{"compound": "TiAlGe", "space_group": "Cmcm", "method": "r2SCAN", "density [g/cm³]": 5.20, "energy above competing phases [meV/atom]": 46, "cohesive energy [eV/atom]": 4.50, "states at Fermi level [per eV per atom]": 0.39}
{"compound": "tetragonal Be2GeO4", "space_group": "I-4", "method": "r2SCAN", "density [g/cm³]": 4.02, "energy above competing phases [meV/atom]": 87, "cohesive energy [eV/atom]": 5.64, "expt.": "Be2GeO4 (R-3): density 3.868 g/cm³"}
{"compound": "(BF3)(CF4)2(SeF4)", "space_group": "P1", "system": "(001) surface", "method": "r2SCAN+D4", "surface energy [J/m2]": 0.08}
{"compound": "orthorhombic NbSe5(0 1 0) surface", "space_group": "Cmcm", "method": "r2SCAN+rVV10", "work function [eV]": 4.44}
{"compound": "orthorhombic SiTe2", "space_group": "Fdd2", "method": "HSE06", "magnetic moment [μB/atom]": 0.00}
{"compound": "monoclinic VO2F", "space_group": "Cc", "method": "r2SCAN", "static dielectric constant": 11.7}
{"compound": "orthorhombic Sn2SbAs3(0 1 1) surface", "space_group": "Imm2", "method": "r2SCAN+rVV10", "surface energy [J/m2]": 0.57}
{"compound": "tetragonal YLiH4", "space_group": "I41/a", "method": "r2SCAN", "shear modulus [GPa]": 21, "Young's modulus [GPa]": 55}
{"compound": "monoclinic PdRb6Ge4Cl24(2 0 1) surface", "space_group": "C2/m", "method": "r2SCAN+rVV10", "surface energy [J/m2]": 0.14}
{"compound": "triclinic Hg9Y2Ge4F24", "space_group": "P-1", "method": "r2SCAN+D4", "density [g/cm³]": 7.26, "energy above competing phases [meV/atom]": 33, "states at Fermi level [per eV per atom]": 0.05}
{"compound": "triclinic Al4Na11KF24", "space_group": "P1", "method": "r2SCAN", "magnetic moment [μB/atom]": 0.00}
{"compound": "orthorhombic VCuLi2S4", "space_group": "P222", "method": "r2SCAN", "density [g/cm³]": 2.35, "energy above competing phases [meV/atom]": 24, "cohesive energy [eV/atom]": 4.00}
{"compound": "cubic Pt3Ba4Si16P4", "space_group": "P-43n", "method": "r2SCAN+rVV10", "volume [Å³/atom]": 20.1}
{"compound": "orthorhombic BeZnTe2", "space_group": "Pna21", "method": "r2SCAN with the gap of HSE06, with independent particles", "highest principal refractive index at 633 nm": 2.84}
{"compound": "rhombohedral BaSr2As2O8", "space_group": "R-3m", "method": "r2SCAN", "shear modulus [GPa]": 42, "Young's modulus [GPa]": 108}
{"compound": "KTe2O6", "space_group": "R-3m", "method": "r2SCAN", "bulk modulus [GPa]": 105}